| Formula | System | Method | Remark | Result |
|---|---|---|---|---|
| hydroxyl-covered monoclinic HfO₂(001) with a bridging OH density of 7.6 × 10¹⁴ cm⁻² | surface O atom (bonded to 2 Hf; 0.7 Å below the adsorbate-free surface's top heavy atom) beside the adsorbed product of the step O-H* + (O)2Hf(NEtMe)2* → (O)3Hf(NEtMe)* + HNEtMe (earlier: Hf(NEtMe)4 binds at O-H and loses NEtMe as HNEtMe, then the grafted group loses NEtMe as HNEtMe to another O-H), 0.95 nm⁻² coverage | r2SCAN ΔSCF on r2SCAN+rVV10 geometries | its lab check passed, but had no case like this; the product may have lower forms | O 1s core ionization energy (relative to the vacuum level of the surface with no adsorbate, calibrated using one experimental peak) 534.64 eV; ΔBE(O 1s) vs. the substrate peak -0.67 eV; initial-state contribution to the O 1s core-level shift relative to the substrate peak -0.71 eV; screening component of the substrate-referenced oxygen 1s binding-energy shift 0.04 eV |
| am-SiO₂ with a surface OH concentration of 4.1 per nm² | surface O atom (bonded to Si, and to Al of the adsorbate; 0.4 Å below the adsorbate-free surface's top heavy atom) beside the adsorbed product of the step O-H* + (O)2AlMe* → (O)3Al* + CH4 (earlier: AlMe3 monomer binds at O-H and loses Me as CH4, then the grafted group loses Me as CH4 to another O-H), 0.69 nm⁻² coverage | PBEsol ΔSCF on r2SCAN+rVV10 geometries | its lab check passed, but had no case like this; one small patch, and a learned potential made the glass; the surface is metastable, as it has a lower form; the product may have lower forms | O 1s core ionization energy (relative to the vacuum level of the surface with no adsorbate, calibrated using one experimental peak) 537.40 eV; ΔBE(O 1s) vs. the substrate peak -0.77 eV |
| hydroxyl-terminated α-Al₂O₃(0001) at a bridging OH coverage of 15.3 nm⁻² | O atom (in C5CrO5; bonded to C; 2.7 Å above the adsorbate-free surface's top heavy atom; one of 4 alike) of the adsorbed product of the step Cr(CO)6 → Cr(CO)5* + CO, 0.73 nm⁻² coverage | r2SCAN ΔSCF on r2SCAN+rVV10 geometries | its lab check passed, but had no case like this; the product may have lower forms | O 1s core ionization energy (relative to the vacuum level of the surface with no adsorbate, calibrated using one experimental peak) 537.81 eV; ΔBE(O 1s) vs. the substrate peak 3.57 eV; initial-state contribution to the O 1s core-level shift relative to the substrate peak 3.64 eV; screening component of the substrate-referenced oxygen 1s binding-energy shift -0.07 eV |